Calculated properties

SrAu2F8 in I-4 | r2SCAN+rVV10 | crystal density: 6.56 g/cm^3 | E_hull (compound itself excluded from the hull): -95 meV atom⁻¹ | cohesive energy per atom: 3.62 eV per atom
Ba3Y4O9 in R32 | r²SCAN | crystal density: 5.55 g/cm^3 | E_hull (compound itself excluded from the hull): 24 meV atom⁻¹ | cohesive energy per atom: 6.47 eV per atom